Fe₂PtPd in Pmmm, No. 47
functional: DFT (PBEsol)
magnetic moment: 1.6 μB/atom